Task: estimate the TASK result for the (001) surface of indium aluminum selenide InAlSe2 in C2/c (t_film = 22.1 Å).
Answer: electron affinity 3.4 eV

Task: estimate the rVV10 result for a sheet of InAt3 in C2/m (2 layers).
Answer: electron affinity 5.0 eV

Task: estimate the hybrid DFT (HSE06) result for the (010) surface of Rb5H3Cl2 in C2/m (6.5 Å film) (remark: doubtful: the cells may differ in a second way, such as a distortion that only some of them made, so their differences needn't come from the stated change).
Answer: electron affinity 0.6 eV

Task: estimate the hybrid DFT (HSE06) result for the (11-20) surface of AlBiS2 in R-3m (7.0 Å film).
Answer: electron affinity 4.2 eV

Task: estimate the sX-LDA result for the (110) surface of BaPo in Fm-3m (5.0 Å film).
Answer: electron affinity 2.5 eV

Q: What does hybrid DFT (HSE06) give for the TaYN2O(001) surface in Pnma (t_film = 11.0 Å)?
A: The electron affinity is 2.6 eV.

Task: estimate the rVV10 result for a 2D sheet of zirconium titanium selenide Zr2TiSe6 in P-31m (1-layer slab).
Answer: electron affinity 5.4 eV

Q: What does r2SCAN+D3(BJ)-ATM give for the CaSiN2(110) surface in I-42d (t_film = 7.4 Å)?
A: The electron affinity is 1.5 eV.

Task: estimate the r2SCAN+D3(BJ) result for a 2D sheet of ScSbSe2Te in Cm (2 monolayers) (remark: doubtful).
Answer: electron affinity 3.8 eV

Q: What does hybrid DFT (HSE06) give for the Zn3Cd2S2Se3(100) surface in Imm2 (t_film = 8.0 Å)?
A: The electron affinity is 3.7 eV.

Q: What does DFT (LDA) give for a sheet of LiSO3F in C2/m (1 layer)?
A: The electron affinity is 2.1 eV.

Q: What does DFT-PBEsol give for the (101) surface of lanthanum niobium oxide LaNbO4 in I41/a (t_film = 4.9 Å)?
A: The electron affinity is 2.5 eV.

Q: What does DFT-PBEsol give for the Al4CO4(010) surface in Cmc21 (t_film = 8.6 Å)?
A: The electron affinity is 5.0 eV.

Task: estimate the hybrid DFT (HSE06) result for the (110) surface of strontium calcium germanide SrCa3Ge2 in Pmc21 (t_film = 8.5 Å).
Answer: electron affinity 2.1 eV

Q: What does DFT (r2SCAN) give for the (100) surface of lead tin sulfide Pb2SnS3 in Imm2 (t_film = 8.3 Å)?
A: The electron affinity is 3.4 eV.

Q: What does MGGAC give for the (100) surface of indium aluminum antimonide InAl4Sb5 in I-4m2 (t_film = 6.6 Å)?
A: The electron affinity is 4.9 eV.